DFT results

Within r2SCAN+rVV10, a Nb(Bi) center in GeBi2Te4 in R-3m, #166 (1 out of 8) is found to have a total spin moment per cell of 2 μB and a highest spin moment of any atom of 1.400 μB.
A Ni(Zn) center in sanmartinite (ZnWO4) (1 out of 4) was studied in r2SCAN, where its total spin moment per cell equals 2 μB and its highest spin moment of any atom equals 1.683 μB.